DFT results

At the DFT (PBEsol) level, neutral antisite Sc on the Zn sublattice in Sc₄PtZn₂Ga intermetallic (space group R3̄m, No. 166) (relative to the pure elements, supercell of 32 atoms) shows an energy of formation of 1.43 eV. According to WC, a neutral Ag interstitial in Au3Ag (space group Cmmm) (32-atom cell, Au-rich) (remark: doubtful: it includes the strain energy of another functional's geometry) has an energy of formation of 3.80 eV. At the MACE-MPA-0 (machine-learned potential) level, a neutral N vacancy (next to 2 Hf, 1 Ti and 3 Zr) in HfZr2TiN4 (space group I-4m2) (32-atom cell, from the pure elements) shows an energy of formation of 3.08 eV. At the HSE06 hybrid DFT level, neutral antisite Ti on the Zr sublattice in a sheet of ordered Zr₀.₅Ti₀.₅I₂ (relative to the pure elements, supercell of 36 atoms) shows an energy of formation of 0.69 eV. According to DFT (PBEsol), a neutral vacancy on the vanadium sublattice (site 1 of 2) in vanadium niobium tantalum carbide V₂NbTa₂C₅ (space group R3m, No. 160) (relative to the pure elements, supercell of 40 atoms) has an energy of formation of 5.07 eV. According to PET-OMat-S (machine-learned potential), a neutral Zr vacancy (site 2 of 2) in Zn3Al2Zr3N8 (space group Cm) (32-atom cell, from the pure elements) has an energy of formation of 9.33 eV. According to PET-MAD-S 1.6 (machine-learned potential), a neutral Rh vacancy (11-fold site) in Rh3Al4 (space group R-3m) (28-atom cell, Rh-rich) (remark: doubtful: the cell isn't fully relaxed) has an energy of formation of 2.55 eV. According to DFT (PBEsol), a neutral vacancy on the P sublattice (site 2 of 2) in Al₃N₂P (space group Cm, No. 8) (relative to the pure elements, supercell of 36 atoms) has an energy of formation of 1.51 eV. According to PBEsol+D3, a neutral H interstitial in NaHgBiF6 (space group P3) (27-atom cell, from the pure elements) (remark: doubtful: it includes the strain energy of another functional's geometry) has an energy of formation of 0.64 eV. At the PET-MAD-S 1.6 (machine-learned potential) level, a neutral Al vacancy in TaWMo4Al2 (space group R-3m) (32-atom cell, from the pure elements) shows an energy of formation of 3.42 eV. At the PET-OMAD-S (machine-learned potential) level, a neutral In self-interstitial in In₇Sn₂ intermetallic (space group P3̄1m, No. 162) (27-site supercell, μ_In at the In-rich limit) shows an energy of formation of 1.33 eV. At the r2SCAN+D3(BJ)-ATM level, a neutral O self-interstitial in yttrium scandium oxide Y₂Sc₄O₉ (space group Cm, No. 8) (relative to the pure elements, supercell of 30 atoms) (remark: doubtful: it includes the strain energy of another functional's geometry) shows an energy of formation of 1.07 eV.